Simulation summary

Task: estimate the LAK result for the (110) surface of MgAgAs-type ScAuSn (film 6.9 angstroms in thickness) (remark: doubtful: it includes the strain energy of another functional's geometry).
Answer: surface formation energy 1.20 J/m²